When a Si dangling bond (backed by three Si, a centre of the Pb family) near the interface of SiO2 on Si0.75Ge0.25(110) strained to Si (1.0 Å into the Si0.75Ge0.25 from interface 1) is calculated with HSE06 (remark: one site in one model; this method failed its lab check on Si and SiC), the transition level above valence band of Si0.75Ge0.25 (0/-1) is 0.64 eV.